Simulation summary

[r²SCAN] BaPd2SbP in I4/mmm: elastic shear modulus = 41.5 GPa, Young's modulus E = 105 GPa, Poisson's ratio (μ) = 0.27, volumetric mass density = 7.51 g/cc, bulk modulus (K) = 76.6 GPa, universal anisotropy index A^U = 0.10
[r2SCAN + SOC] C₉H₁₄N₂O₂S in P-1, #2: spin-splitting energy ΔE (VB) = 0.00 meV, linear-in-k valence-band spin-splitting parameter = 0.00 eV Å, conduction band spin-splitting energy = 0.00 meV, linear spin-splitting coefficient of the conduction band = 0.00 eV Å
[r²SCAN] Co₆ZrGe₆ in P6/mmm, #191: Im ε_inter at ħω = 0.5 eV = 47, Im ε_inter at ħω = 0.75 eV = 34, Im ε_inter at ħω = 1 eV = 29, Im ε_inter at ħω = 1.25 eV = 33, Im ε_inter at ħω = 1.5 eV = 18, Im ε_inter at ħω = 2 eV = 17
[r2SCAN+rVV10] RbAs₂S₄ in P-1, #2: hole effective mass mh* at 5° from [010] = 0.78 m0, hole mass along an axis tilted 9° from [10−1] = 1.2 m0, effective mass of holes at 26° to the bc-plane normal = 4.4 m0